Computed values

Q: What does revPBE give for Hf4ZnSn (C2/m) (+1.5% biaxial strain in the (001) plane)?
A: The density of states within about 0.2 eV of the Fermi level is 0.449 states/eV per atom, the energy relative to the unstrained cell is 4.542 meV/atom and the mean in-plane stress, positive in tension is 2.447 GPa.

Task: estimate the SevenNet-l3i5 (machine-learned potential) result for AuGaSe2 (P3m1).
Answer: energy of formation -0.25 eV/atom

Task: estimate the LDA result for the Ti-Re-Fe-Co compound TiReFeCo (P4mm).
Answer: density of states within about 0.2 eV of the Fermi level 1.319 states/eV per atom, mean Fermi velocity 1.778 10⁵ m/s, spin polarisation near the Fermi level -27.28 % and largest spin moment on one atom 1.220 μB

Task: estimate the PBE result for Ti2Pb4Sb2O13 (Imm2).
Answer: calculated smallest direct gap 1.983 eV

Task: estimate the PBE result for CuAu-ordered Ga2SbAs (+1.6% (110) biaxial strain, out-of-plane dimension fixed).
Answer: lowest optical phonon at the zone centre (negative if imaginary) 63.03 cm⁻¹

Task: estimate the rSCAN result for ReWSe3Te (P3m1) (remark: doubtful: it includes the strain energy of another functional's geometry).
Answer: energy of formation -0.23 eV/atom

Task: estimate the PBE result for NaKH2S2 (Pm).
Answer: longest distance from H to its first shell of neighbours 1.356 Å

Task: estimate the PBEsol result for scandium gallium aluminum nitride (ScGa2AlN4) (P-42m).
Answer: density 4.689 g/cm³, mean distance to the nearest neighbour 1.942 Å, lattice constant a 4.579 Å, lattice constant c 4.516 Å and mean distance from the Sc site to its 4 nearest neighbours 2.055 Å